At the SOGGA level, a η-Sn4Au(010) slab (Ccce, no. 68) (17.6 Å thick film) shows a workfunction of 4.01 eV.
At the hybrid DFT (HSE06) level, a slab cut parallel to the (100) plane of Mo-Al compound MoAl (ca. 8 Å thick) shows an average DOS within approximately ±0.2 eV of the Fermi level of 0.730 states/eV per atom.
According to hybrid DFT (HSE06), Bi4O7 (P-1) has a strong optical absorption onset E_onset at 10 μm⁻¹ of 2.943 eV, a spectral reflectance at 589 nm of 19.45 %, a refractive index n (λ = 589 nm) of 2.578, an extinction coefficient κ (λ = 589 nm) of 0.001, a refractive index n (λ = 193 nm) of 2.481 and an extinction coefficient κ (λ = 193 nm) of 1.407.
At the DFT-PBEsol level, the point defect N_{P} in CsPO2H2 (Pnma, no. 62) (on 1 of 8 sublattice sites) shows a substitution energy E_sub of 4.39 eV.
At the GW (G₀W₀@PBEsol) level, the (110) surface of Ba2AuSb (Fm-3m) (5.7 Å film) shows a computed energy gap of 1.30 eV.
According to HSE12s, the point defect Pb_{Al} (next to 12 Ag) in Ag-Al compound Ag7Al3 (P-1, no. 2) (on 1 of 9 sublattice sites) has an average DOS within approximately ±0.4 eV of the Fermi level of 0.240 states/eV per atom.
According to vdW-DF3-opt2, Mg2BaP2O8 (P-3, no. 147) has an atomic volume of 15.5 Å3/atom.
According to hybrid DFT (HSE06), the neutral point defect Se_{Te} in CuTa4Te4Se4 (F-43m, no. 216) (52 atoms per supercell, pure elements as reference) (remark: doubtful: it includes the strain energy of another functional's geometry) has an E_form of -0.33 eV.
At the r²SCAN+D3(BJ) level, the neutral point defect V_{Pt} (site 2 of 4) in Pt2S3Se (P3m1, no. 156) (simulation box of 36 atoms) shows a computed gap between the highest occupied and lowest unoccupied levels of 0.000 eV.
At the hybrid DFT (HSE06) level, Cd8ZrTi3O16 (cadmium zirconium titanium oxide) (P2, no. 3) shows a median of the optical transition energies of 7.994 eV.
According to MS1, the neutral point defect V_{Ba} (18-fold site) in Ba-In-Ga compound Ba3In3Ga2 (P6_3/mmc, no. 194) (simulation box of 32 atoms) has an average DOS within approximately ±0.4 eV of the Fermi level of 0.543 states/eV per atom.
At the DFT-PBEsol level, the neutral point defect Li_{i} in Cs3CoCl5 (cesium cobalt chloride) (I4/mcm, no. 140) (simulation box of 36 atoms) shows a net spin magnetisation per cell of 11 μB and a maximum atom-resolved spin moment of 2.290 μB.
At the DFT-PBEsol level, the point defect Be_{Si} (site 1 of 2) in silica (SiO2) (P-1, no. 2) (on 1 of 12 sublattice sites) shows a net spin magnetisation per cell of 2 μB and a maximum atom-resolved spin moment of 0.354 μB.
At the DFT (LDA) level, Zn2Hg4Se3Te3 (Cm, no. 8) shows a computed energy gap of 0.00 eV.
According to DFT (r2SCAN), the point defect As_{Mg} in wurtzite magnesium telluride (on 1 of 18 sublattice sites) has a lattice parameter along the a axis of 4.584 Å, a length of lattice vector c of 7.468 Å, a mean dopant–neighbour distance over the 4 closest atoms of 2.941 Å and a per-atom volume change ΔV/V0 of 0.542 %.
According to hybrid DFT (HSE06), the (010) facet of AgZnGaTe3 (silver zinc gallium telluride) (Cm, no. 8) (6.5 Å thick film) has an E_vac − E_CBM of 3.80 eV.